Computed values

## Al$_{7}$As$_{4}$Sb$_{3}$ (space group R3m), biaxially strained by +0.5% in the (0001) plane
GGA-PBE results
m$_{h}$* (harmonic average over directions): 0.240 m₀
strain energy: 0.507 meV per atom
average in-plane normal stress (+ tensile, − compressive): 0.634 GPa

## yttrium oxyiodide (YOI) (space group P4/nmm), keeping the LaOI lattice
PBE+D3(BJ) results
remark: without LO-TO splitting
top zone-centre optical mode: 444 cm^-1